DFT results

At the transition-state theory on ωB97M-V//r2SCAN+rVV10 level, tetrakis(tert-butoxo)hafnium adsorbed on hydroxylated monoclinic ZrO2(-111), with 4.5 bridging OH per nm² (1.33 nm² cell) (remark: not checked against measurements; includes a rearrangement of the surface) shows a Arrhenius activation energy of molecular desorption (250 °C) of 2.86 eV, a log10 of the rate constant of molecular desorption in s⁻¹ (150 °C) of -9.4, a log10 of the rate constant of molecular desorption in s⁻¹ (250 °C) of -2.9, a log10 of the rate constant of molecular desorption in s⁻¹ (350 °C) of 1.5 and a log10 of the rate constant of molecular desorption in s⁻¹ (450 °C) of 4.7. At the transition-state theory on r2SCAN+rVV10 level, tricarbonyl(trimethylenemethane)ruthenium adsorbed on a full inhibitor layer of butylphosphonic acid (bound by BuPO3H2 + OH* → PC4H10O3* + H2O; 5.6 per nm²), less one molecule per cell, on model native oxide of Cu: Cu$_2$O(100), bridging OH coverage 5.6 per nm² (1.43 nm² cell) (remark: not checked against measurements; the reference layer relaxed to a lower form; with estimated vibrations) shows a Arrhenius activation energy of molecular desorption (250 °C) of 0.52 eV, a log10 of the prefactor of molecular desorption in s⁻¹ (250 °C) of 17.6, a log10 of the rate constant of molecular desorption in s⁻¹ (150 °C) of 11.4 and a log10 of the rate constant of molecular desorption in s⁻¹ (250 °C) of 12.6. At the transition-state theory on r2SCAN+rVV10 level, HfCl4 adsorbed on a full inhibitor layer of butanoic acid (bound by nPrCOOH + OH* → C4H7O2* + H2O; 3.4 per nm²), less one molecule per cell, on amorphous SiO$_2$ surface with an OH density of 4.1 nm⁻² (1.45 nm² cell) (remark: not checked against measurements; one patch of a glass that a learned potential made; the slab has a lower form; with estimated vibrations) shows a Arrhenius activation energy of molecular desorption (250 °C) of 1.89 eV, a log10 of the prefactor of molecular desorption in s⁻¹ (250 °C) of 18.0, a log10 of the rate constant of molecular desorption in s⁻¹ (150 °C) of -4.5, a log10 of the rate constant of molecular desorption in s⁻¹ (250 °C) of -0.2 and a log10 of the rate constant of molecular desorption in s⁻¹ (350 °C) of 2.7. At the transition-state theory on r2SCAN+rVV10 level, MoOCl4 adsorbed on a full inhibitor layer of butanal (bound by butanal → C4H7O* + ½ H2; 5.9 per nm²) on pristine Mo(110) (1.54 nm² cell) (remark: not checked against measurements; each molecule is taken to wait as the bound ion; the adsorbed precursor is ionized, so this holds only at about one per cell; with estimated vibrations) shows a Arrhenius activation energy of molecular desorption (400 °C) of 1.95 eV, a log10 of the prefactor of molecular desorption in s⁻¹ (400 °C) of 16.6, a log10 of the rate constant of molecular desorption in s⁻¹ (250 °C) of -2.2, a log10 of the rate constant of molecular desorption in s⁻¹ (400 °C) of 2.0 and a log10 of the rate constant of molecular desorption in s⁻¹ (550 °C) of 4.6. At the transition-state theory on r2SCAN+rVV10 level, tetrakis(dimethylamido)hafnium adsorbed on a full inhibitor layer of hexafluoroacetylacetone (enol) (bound by Hhfac → C5HO2F6* + ½ H2; 2.0 per nm²) on pristine W(110) (1.48 nm² cell) (remark: not checked against measurements; with estimated vibrations) shows a Arrhenius activation energy of molecular desorption (250 °C) of 0.97 eV, a log10 of the prefactor of molecular desorption in s⁻¹ (250 °C) of 19.1, a log10 of the rate constant of molecular desorption in s⁻¹ (150 °C) of 7.6, a log10 of the rate constant of molecular desorption in s⁻¹ (250 °C) of 9.8 and a log10 of the rate constant of molecular desorption in s⁻¹ (350 °C) of 11.3. According to transition-state theory on optB88-vdW//r2SCAN+rVV10, (cyclopentadienyl)tris(dimethylamido)hafnium adsorbed on a full inhibitor layer of butylphosphonic acid (bound by BuPO3H2 → PC4H10O3* + ½ H2; 5.7 per nm²) on pristine Ru(0001) (1.57 nm² cell) (remark: not checked against measurements; the reference layer relaxed to a lower form; with estimated vibrations) has a Arrhenius activation energy of molecular desorption (250 °C) of 0.87 eV, a log10 of the rate constant of molecular desorption in s⁻¹ (150 °C) of 8.7, a log10 of the rate constant of molecular desorption in s⁻¹ (250 °C) of 10.7 and a log10 of the rate constant of molecular desorption in s⁻¹ (350 °C) of 12.1. At the transition-state theory on ωB97M-V//r2SCAN+rVV10 level, bis(tert-butylimido)bis(dimethylamido)molybdenum adsorbed on AlN(0001), with NH2 on three in four of the top Al atoms and NH3 on the rest (1.00 nm² cell) (remark: not checked against measurements; crowded by its periodic images; the polar slab has an unscreened field) shows a Arrhenius activation energy of molecular desorption (250 °C) of 0.98 eV, a log10 of the rate constant of molecular desorption in s⁻¹ (150 °C) of 7.2, a log10 of the rate constant of molecular desorption in s⁻¹ (250 °C) of 9.4, a log10 of the rate constant of molecular desorption in s⁻¹ (350 °C) of 10.9 and a log10 of the rate constant of molecular desorption in s⁻¹ (450 °C) of 12.0. According to transition-state theory on optB88-vdW//r2SCAN+rVV10, bis(ethylcyclopentadienyl)ruthenium adsorbed on a full inhibitor layer of 3-hexyne (bound by hexyne → C6H9* + ½ H2; 3.4 per nm²) on bare Co(0001) (1.47 nm² cell) (remark: not checked against measurements; with estimated vibrations) has a Arrhenius activation energy of molecular desorption (250 °C) of 0.79 eV, a log10 of the rate constant of molecular desorption in s⁻¹ (150 °C) of 8.8, a log10 of the rate constant of molecular desorption in s⁻¹ (250 °C) of 10.6 and a log10 of the rate constant of molecular desorption in s⁻¹ (350 °C) of 11.8. At the transition-state theory on optB88-vdW//r2SCAN+rVV10 level, phenylphosphonic acid adsorbed on amorphous HfO2 with 6.7 OH per nm² (1.19 nm² cell) (remark: not checked against measurements; one patch of a glass that a learned potential made) shows a Arrhenius activation energy of molecular desorption (250 °C) of 2.04 eV, a log10 of the rate constant of molecular desorption in s⁻¹ (150 °C) of -4.2, a log10 of the rate constant of molecular desorption in s⁻¹ (250 °C) of 0.5, a log10 of the rate constant of molecular desorption in s⁻¹ (350 °C) of 3.6 and a log10 of the rate constant of molecular desorption in s⁻¹ (450 °C) of 5.9. At the transition-state theory on HSE06-D3(BJ)//r2SCAN+rVV10 level, HfCl4 adsorbed on a full inhibitor layer of ethanol (bound by EtOH + OH* → C2H5O* + H2O; 4.1 per nm²) on amorphous TiO2 with 4.1 OH per nm² (1.46 nm² cell) (remark: not checked against measurements; one patch of a glass that a learned potential made; with estimated vibrations) shows a Arrhenius activation energy of molecular desorption (250 °C) of 1.87 eV, a log10 of the rate constant of molecular desorption in s⁻¹ (150 °C) of -3.7, a log10 of the rate constant of molecular desorption in s⁻¹ (250 °C) of 0.5 and a log10 of the rate constant of molecular desorption in s⁻¹ (350 °C) of 3.4. At the transition-state theory on r2SCAN+rVV10 level, RuO4 adsorbed on a full inhibitor layer of pyrrole (bound by pyrrole → C4H4N* + ½ H2; 4.0 per nm²), less one molecule per cell, on pristine Cu(111) (1.48 nm² cell) (remark: not checked against measurements; with estimated vibrations) shows a Arrhenius activation energy of molecular desorption (250 °C) of 3.54 eV, a log10 of the prefactor of molecular desorption in s⁻¹ (250 °C) of 17.0, a log10 of the rate constant of molecular desorption in s⁻¹ (150 °C) of -25.1, a log10 of the rate constant of molecular desorption in s⁻¹ (250 °C) of -17.1 and a log10 of the rate constant of molecular desorption in s⁻¹ (350 °C) of -11.6. At the transition-state theory on optB88-vdW//r2SCAN+rVV10 level, CF3C2H4SH adsorbed on pristine TiN(100) (1.16 nm² cell) (remark: not checked against measurements) shows a Arrhenius activation energy of molecular desorption (250 °C) of 0.87 eV, a log10 of the rate constant of molecular desorption in s⁻¹ (150 °C) of 7.4, a log10 of the rate constant of molecular desorption in s⁻¹ (250 °C) of 9.4, a log10 of the rate constant of molecular desorption in s⁻¹ (350 °C) of 10.7 and a log10 of the rate constant of molecular desorption in s⁻¹ (450 °C) of 11.7.